Simulation summary

With HSE06 (relaxed in HSE06) + transition-state theory with r2SCAN prefactors, we obtain for hydrogen interstitial (H_i) in amorphous In-Ga oxide with In:Ga = 1:2 (sample-averaged value) (remark: a learned potential made the glass; the activation energy is too high, to judge by measurements) a lg(D / cm² s⁻¹) at 100 °C for q = +1 of -19.0.